Computed values

MgMnRh2 (#225)
functional: HSE12
remark: not the ground state
mean density of states in a window of roughly ±0.2 eV centred on EF: 0.372 states/eV per atom
spin polarization ratio near the Fermi energy: 13.57 %
largest on-site spin moment: 4.297 Bohr magnetons

Fe3Ge2 (#166), magnetic configuration: parallel
functional: TASK
mean density of states in a window of roughly ±0.2 eV centred on EF: 0.459 states/eV per atom
spin polarization ratio near the Fermi energy: -21.30 %
largest on-site spin moment: 2.472 Bohr magnetons

ScTiAg4 (P4/mmm), on the lattice of ScTiCu4
functional: SOGGA
mean density of states in a window of roughly ±0.2 eV centred on EF: 0.377 states/eV per atom
spin polarization ratio near the Fermi energy: 14.18 %
largest on-site spin moment: 0.321 Bohr magnetons

VRh2Ga (#139)
functional: PBEsol
mean density of states in a window of roughly ±0.2 eV centred on EF: 0.832 states/eV per atom
Fermi velocity averaged over the Fermi surface: 2.443 10⁵ m/s
spin polarization ratio near the Fermi energy: 33.61 %
largest on-site spin moment: 0.218 Bohr magnetons

Al3Mo2Cu (#123), +2% (001) biaxial strain
functional: HSE06
mean density of states in a window of roughly ±0.2 eV centred on EF: 0.407 states/eV per atom
strain energy per atom: 10.51 meV per atom
direction-averaged in-plane stress σip (positive for tension): 5.349 GPa

HfPd2In (#123), +1.6% (001) biaxial strain
functional: PBEsol
mean density of states in a window of roughly ±0.2 eV centred on EF: 0.554 states/eV per atom
Fermi velocity averaged over the Fermi surface: 3.725 10⁵ m/s
strain energy per atom: 5.456 meV per atom
direction-averaged in-plane stress σip (positive for tension): 2.982 GPa

V2CrSi6 (#21), +3% (100) biaxial strain, out-of-plane dimension fixed
functional: PBEsol
mean density of states in a window of roughly ±0.2 eV centred on EF: 0.645 states/eV per atom
strain energy per atom: 32.08 meV per atom
direction-averaged in-plane stress σip (positive for tension): 13.14 GPa

MoCr2C (#63)
functional: r2SCAN
mean density of states in a window of roughly ±0.2 eV centred on EF: 0.700 states/eV per atom